Simulation summary

In-Zn-O in the amorphous phase (In:Zn at. ratio 1:3), Zn atom (bonded to 4 O; 3.19 Å from the defect) at an O vacancy holding one H (charge +1; as H on metal; the missing O was bonded to 2 In and 2 Zn; nearest metals Zn at 1.9 Å, Zn at 2.2 Å, In at 2.4 Å, In at 2.4 Å and Zn at 3.1 Å); HSE06 on r2SCAN geometries (remark: such values missed their lab check; a learned potential made the glass); C_Q(⁶⁷Zn): 22.6 MHz
rearranged amorphous InGaZnO4 with OH, then modified by adding 3.4 HF per nm², recoil ejection of ZnF from the surface, kick along the outward normal to the entire ZnF group with the ligands it shares with neighbours, 3 Zn–O and 1 F–Zn surface bonds, Zn 1.29 Å beneath the top atom, cell area 1.16 nm², 0 K; r2SCAN molecular dynamics (remark: not checked against measurements; may be off, as the trajectory didn't conserve energy well; a learned potential made the glass; the threshold for a recoil of one of its atoms alone could be quite different); threshold recoil energy for ejection of Zn as ZnF(OH): 8.47 eV
gas-phase dissociative electron attachment e⁻ + MnCp(CO)(PH3) → MnCp(CO)⁻ + PH3; PBE0-D3(BJ)//ωB97X-D3(BJ) (remark: not checked against measurements; a ground state's spin is unsure); thermodynamic energy threshold E_thr at 0 K: 0.00 eV
In-Ga-O in the amorphous phase (In:Ga at. ratio 1:1), O atom (of a hydroxyl; neighbours In at 2.18 Å (which has 5 O), In at 2.18 Å (6 O), In at 2.39 Å (6 O); H at 0.976 Å; 0.98 Å from the defect) at interstitial H (charge +1; as a hydroxyl; nearest metals In at 2.5 Å, In at 2.6 Å, In at 2.7 Å, Ga at 2.8 Å and Ga at 2.8 Å); LAK with a full core hole on r2SCAN geometries (remark: such values missed their lab check; a learned potential made the glass; includes a lasting rearrangement of the glass); O K-edge onset energy relative to that of the same atom in the defect-free cell: 2.48 eV; shift in the center of gravity of the O K-edge absorption relative to the same atom without the defect: 1.05 eV
amorphous In-Ga-Zn oxide (In:Ga:Zn = 1:1:4), O atom (bonded to 3 In and 1 Ga; to 2 In, 1 Ga and 1 Zn without the defect; 3.10 Å from the defect) at an O vacancy with one H 4.2 Å away (charge -1; as H on metal; the missing O was bonded to 1 In and 3 Zn; the metals nearest to the vacant site are Ga at 1.5 Å, In at 1.8 Å, Zn at 2.5 Å, Zn at 2.6 Å and Zn at 3.3 Å); HSE06 on r2SCAN geometries (remark: such values missed their lab check; a learned potential made the glass; metals trap two of the electrons, and in HSE06 such forms are almost never as stable as charge +1); oxygen-17 quadrupolar coupling C_Q: -3.86 MHz
amorphous In-Ga-Zn oxide (In:Ga:Zn = 1:2:1), O atom (bonded to 2 In and 1 Zn at 1.91 to 2.09 Å), defect-free, quenched sample 5; r2SCAN (remark: such values missed their lab check; a learned potential made the glass); oxygen-17 quadrupolar coupling C_Q: 4.61 MHz; electric field gradient asymmetry parameter: 0.26
gaseous HfCpCl2, name: dichloro(cyclopentadienyl)hafnium; binary-encounter-Bethe (BEB) theory on G0W0 levels//ωB97X-D3(BJ) (remark: not checked against measurements); total electron-impact ionization cross section Q_ion(8 eV): 0.227 Å²; total electron-impact ionization cross section Q_ion(10 eV): 0.623 Å²; total electron-impact ionization cross section Q_ion(12 eV): 1.62 Å²; total electron-impact ionization cross section Q_ion(15 eV): 4.69 Å²; total electron-impact ionization cross section Q_ion(20 eV): 10.0 Å²; total electron-impact ionization cross section Q_ion(30 eV): 17.1 Å²
aminated m-HfO2(001) surface with bridging NH2 and bridging OH coverages of 3.8 and 3.8 nm⁻², respectively, surface N atom (bonded to 2 H, and to C of the adsorbate; donating an H bond to O; 1.7 Å above the adsorbate-free surface's top heavy atom) beside reacted CoCp(CO)2 (turned into C7H7CoNO2 (with NH2 from the slab, on Hf)), adsorbate coverage of 0.95 per nm²; r2SCAN ΔSCF on r2SCAN+rVV10 geometries (remark: its lab check passed, but had no case like this; the surface is metastable, as it has a lower form; other products may be lower; less sure, as electrons probably drifted into a level that the hole pulls down); N 1s binding energy (referenced to the vacuum level of the adsorbate-free surface, calibrated to one measured line): 404.38 eV
gaseous CF3CO, name: trifluoroacetyl radical; binary-encounter-Bethe (BEB) theory on G0W0 levels//ωB97X-D3(BJ) (remark: not checked against measurements); total electron-impact ionization cross section Q_ion(100 eV): 7.70 Å²; total electron-impact ionization cross section Q_ion(200 eV): 7.06 Å²; total electron-impact ionization cross section Q_ion(500 eV): 4.66 Å²; total electron-impact ionization cross section Q_ion(1000 eV): 2.97 Å²
amorphous In-Ga-Zn oxide (In:Ga:Zn = 10:1:1), O atom (neighbours Ga at 1.86 Å (which has 4 O), In at 2.18 Å (5 O), In at 2.41 Å (5 O), In at 2.42 Å (6 O); 2.45 Å from the defect) at interstitial H (charge -1; as H on metal; nearest metals In at 1.9 Å, In at 2.1 Å, Ga at 2.3 Å, Ga at 2.6 Å and In at 2.8 Å); r2SCAN (remark: not checked against measurements; a learned potential made the glass; usually not the lowest form at this charge; without the cell's charged background, about 0.2 eV higher per unit of positive charge; with the core hole its sign may differ); initial-state ΔBE(O 1s) vs. the O mean in the defect-free film: 0.43 eV; initial-state O 1s core-level binding energy shift relative to the same atom in the defect-free structure: 0.62 eV
interstitial H near the a-HfO2/a-Al2O3 interface, 2.7 Å inside a-HfO2 from interface 1, coordinated by 1 O (q = +1) or 2 Hf (q = -1); r2SCAN (remark: one site in one model; a metastable level in HSE06; the H stays a proton, with its electrons on the stack's own atoms; the same calculation in HSE06 missed its lab check); E(0/-1) − E_V, with E_V of amorphous HfO2: 1.40 eV
GaAs, Se-N pair (Se_As–N_As), charge 0, spin 1/2, about Cs symmetry, nucleus: N with 4 Ga at 2.04 to 2.07 Å, part of the defect, 2.04 Å from the atom with the most spin; r2SCAN on HSE06 geometries (remark: this charge is never the stable one; the cell is far too small for this state); ¹⁴N NQCC: -0.15 MHz; net unpaired spin inside the atomic Voronoi polyhedron: 0.067 electrons
earliest intermediate in H3O⁺-mediated aqueous hydrolysis of the Si-N linkage of the silicon nitride cluster model Si(NH2)2(OH)-NHSiH3, 4 further explicit waters, etchant at 1 mol/L, associative path; at this point: adduct; B3LYP-D4/C-PCM; interatomic distance r(Si-N) for the bond to the departing group: 1.727 Å
F-43m ZnSe host with chlorine incorporated at 3.12% of the selenium lattice positions (6.9×10²⁰ cm⁻³), periodically doped with neutral impurities, r2SCAN cell parameters from before doping, excluding SOC; HSE06 on r2SCAN geometries (remark: this method missed its lab check; the sampled k-points may miss some valleys); Fermi level position above the VBM: 3.475 eV; optical band gap widening: 1.225 eV; m*_opt (electrons): 0.375 m₀; bare free-carrier plasmon energy: 1.59 eV
In-Ga-O in the amorphous phase (In:Ga at. ratio 1:2), O atom (of a hydroxyl; neighbours Ga at 1.94 Å (which has 4 O), In at 2.13 Å (6 O); H at 0.984 Å; 0.98 Å from the defect) at interstitial H (charge -1; as a hydroxyl; nearest metals Ga at 2.5 Å, In at 2.6 Å, Ga at 2.8 Å, In at 2.9 Å and Ga at 2.9 Å); HSE06 on r2SCAN geometries (remark: such values missed their lab check; a learned potential made the glass; metals trap two of the electrons, and in HSE06 such forms are almost never as stable as charge +1; includes a lasting rearrangement of the glass); oxygen-17 quadrupolar coupling C_Q: 7.10 MHz; electric field gradient asymmetry parameter: 0.52
Ir thermal ALD on Ir(100) with Ir(CH2CHCH2)(CO)3 as the precursor and H2O as the co-reactant, doses: 10 Pa for 2 s then 100 Pa for 10 s, with 5 s purges; a mean-field microkinetic model on r2SCAN+rVV10//rev-vdW-DF2 (worse than guessing on published processes) (remark: this model missed its lab check; the precursor already loosens a ligand as it lands; the model has no sink for the precursor's carbon, so any that stays limits growth; the window has gaps); lowest deposition temperature within the ALD window, scanned from 50 to 400 °C: 50 °C
subsurface S interstitial at the Mo(321) stepped surface, 1.8 S atoms/nm², lowest-energy site 2.15–4.3 Å below the surface; BEEF-vdW on rescaled rev-vdW-DF2 geometries (remark: the same calculation in rev-vdW-DF2 missed its lab check on pure metals; metastable, as a structure with a displaced host atom lies over 1 eV lower); absorption energy (μ_S = E(H2S) − E(H2), gas-phase references, exothermic negative): 3.59 eV; energy relative to adsorbed S: 6.33 eV
the aqueous cleavage of the Si-H bond of SiH2(GeH3)-H (a cluster model of SiGe) by water (helped by H3PO4), 3 further explicit waters, etchant at 1 mol/L, direct path with no adduct; PBE0-D3(BJ)/SMD//B3LYP-D4 (remark: this method missed its lab check); Gibbs free energy of association of the separated reactants into the reactant complex at 25 °C: 23.9 kJ mol⁻¹; Gibbs energy of the activated complex minus that of the isolated reactants at 25 °C (Si–O formation and Si–H rupture with 4-fold hydrogen transfer): 126.6 kJ mol⁻¹; Gibbs free energy of the product complex relative to the separated reactants at 25 °C: -18.6 kJ mol⁻¹
rhombohedral perovskite LaAlO3, Mn dopant on an Al site (Mn_Al), lowest-energy configuration for each charge state; HSE06 (remark: rough, as the host's stress is far from linear; not checked against measurements); charge-state -1 relaxation volume, Fermi level pinned to the valence band edge: 13.6 Å^3; relaxation volume ΔV_rel of the -1 charge state, Fermi energy at the conduction band edge: 15.1 Å^3
α-quartz SiO2 [#154], N-Hf pair (N_O–Hf_Si), lowest-energy configuration for each charge state; HSE06 (remark: the supercell may bias an open shell's anisotropy; not checked against measurements); formation energy change ΔE_form at the VBM for defect charge +1 and a -1.5% hydrostatic change in cell volume: 36 meV; formation energy change ΔE_form at the VBM for defect charge +1 and a +1.5% hydrostatic change in cell volume: -23 meV; change in defect formation energy at -2% biaxial strain in the (001) plane for charge state +1, with the Fermi level at the VBM: 101 meV; change in defect formation energy at +2% biaxial strain in the (001) plane for charge state +1, with the Fermi level at the VBM: -34 meV; strain-induced shift in formation energy for the lowest-energy defect orientation, uniaxial stress along [100], -1% strain, q = +1, E_F = E_VBM: -72 meV; strain-induced shift in formation energy for the lowest-energy defect orientation, uniaxial stress along [100], +1% strain, q = +1, E_F = E_VBM: -89 meV
hydroxylated α-Al2O3(0001), with 5.1 terminal OH and 5.1 bridging OH per nm², recoil ejection of Al(OH) from the surface, kick along the outward normal to the group Al(OH) as a whole, which has 3 Al-O bonds to the surface and whose Al lies 2.31 Å below the highest atom, 1.37 nm² cell at 0 K, one trajectory after a recoil of 14.98 eV; r2SCAN molecular dynamics; vertical displacement of Al(OH) at 108.79 fs: 3.50 Å
third TS for oxidizing the Ga-As bond of the Ga(OH)2(H2O)-AsH2 model of GaAs with H2O2 in aqueous solution, 4 further explicit waters, etchant at 1 mol/L, multistep oxidation; at this point: Ga-O forms and Ga-As breaks; B3LYP-D4/C-PCM; modulus of the imaginary frequency ω_i: 91 cm-1
amorphous Hf2Si2O5N2, reaction Hf-O + H2 → Hf-H + H-O of one molecule with one Hf-O bond, at one 2.33 Å bond picked as typical, with the attacked Hf bonded to 5 O and 2 N, and the leaving O to 1 Si and 2 Hf at angles of 87° and 108° to the bond; PBE0-D3(BJ) on r2SCAN+rVV10 geometries (remark: the same calculation in r2SCAN+rVV10 missed its lab check on reaction energies; a learned potential made the glass; other bonds change too; the search is unsure in glasses with a metal; the attacked bond doesn't fully break); product-state energy with the free molecule plus empty glass as the zero of energy (negative = more stable): 1.00 eV
isolated Ru adatom on W(211); transition-state theory on PBEsol (remark: the same calculation in r2SCAN+rVV10 missed its lab check on barriers; the prefactor is assumed, and may be tenfold off); single-path rate of place exchange between adatom and surface atom at 25 °C: 6.1e-20 s⁻¹; single-path rate of place exchange between adatom and surface atom at 100 °C: 1.4e-13 s⁻¹; single-path rate of place exchange between adatom and surface atom at 250 °C: 2.5e-06 s⁻¹; single-path rate of place exchange between adatom and surface atom at 400 °C: 0.026 s⁻¹
normal Si-O bond in the near-interface region of SiO2 on Si-strained Si0.75Ge0.25(001), 0.8 Å into the amorphous SiO2 from interface 1, total charge 0, reaction: among the atoms of Si-O + HCl, a step that breaks Cl-H and forms Si-Cl and O-H; r2SCAN+rVV10 (remark: one path at one site in one model; not checked against measurements); relative energy of the initial state (zero: separated neutral site and HCl gas molecule): 0.27 eV; energy of the final state with respect to the neutral site plus free HCl: 1.49 eV
reaction Ni(Me-amd)* + H* → Ni* + HMe-amd* on Ni/Si-terminated NiSi(010) (axes b < a < c), HMe-amd: N,N'-dimethylacetamidine, Me-amd: N,N'-dimethylacetamidinate; harmonic transition-state theory on rev-vdW-DF2 (remark: this method missed its lab check on barriers; the saddle is only one stage's, and another may be higher; DFT didn't follow the whole path); log10 k_fwd (s⁻¹ per site, unit coverages) at 200 °C: 0.8; log10 k_fwd (s⁻¹ per site, unit coverages) at 300 °C: 3.0; log10 k_fwd (s⁻¹ per site, unit coverages) at 400 °C: 4.5; log10 of the reverse rate coefficient in s⁻¹ per surface site at 300 °C, for unit coverages of the reacting species: 6.5
the reaction CH2CHCHCH2* → CH2CHCHCH* + H* on Si-terminated hexagonal MoSi2(10-11); RPBE//rev-vdW-DF2 (remark: not checked against measurements); energy change of the surface reaction, each species adsorbed on its own: 0.16 eV
2H-MoTe2 [#194], Sr dopant on a Mo site (Sr_Mo); r2SCAN+rVV10 with HSE06 band edges; highest stable charge q: 0.00 e; lowest thermodynamically stable charge state: -2 e
H interstitial defect near the SiO2–GaN(1-100) interface, 2.9 Å inside a-SiO2 from interface 2, coordinated by 1 O (q = +1) or 2 Ga (q = -1); HSE06 (remark: one site in one model; a metastable level; its depth differs with its charge; this method missed its lab check; includes rebonding); vertical charge transition level above the GaN VBM (charge -1 → 0): 0.62 eV; ionic relaxation energy in charge state 0 after a vertical transition from charge state -1: 1.77 eV; ΔQ (0/-1): 5.3 amu^½ Å
the reaction SiH3N(CH3)2* → SiH2N(CH3)2* + H* on Si-terminated tetragonal WSi2(112) precovered with 9.6 CO per nm², 1.24 nm² cell; harmonic transition-state theory on RPBE//rev-vdW-DF2 (remark: the layer has a lower arrangement that the search missed; the barrier may be far too high, as the path may not begin at the reactant's lowest pose; the saddle has no imaginary mode on a rigid slab; the surface itself rearranges; counts from the reactant's rearranged layer; the search may have missed a lower arrangement of the layer; may include a further rebuilding of the surface; the layer is metastable; any barrier to entering the layer is left out; may be too fast, as any rise to the separated fragments isn't counted); log10 of the reactive sticking coefficient at 300 °C, neglecting site blocking by the layer: -13.7
interstitial H near the interface of HfO2 on Si(001), 0.8 Å into the amorphous HfO2 from interface 2, the lower (001) face of Si against HfO2, bonded to 1 O at charge +1, bonded to 2 Hf at charge -1, Fermi level at the VBM of Si, against H2 molecules; HISS (remark: one site in one model; its depth differs with its charge; not checked against measurements); defect formation energy E_f for q = -1: 1.19 eV
pseudomorphic Si0.5Ge0.5 on Si(001), Si atom (bonded to 2 Si at 2.33 Å and 2 Ge at 2.38 to 2.39 Å; 2.7 Å from the defect's centre; 7.8 Å into the Si0.5Ge0.5 from the interface) at interstitial H (charge -1; 7.5 Å into the Si0.5Ge0.5 from the interface) in a stack; HSE06 (remark: one small model of the interface); IAO partial charge on Si in the ground state: 0.04 e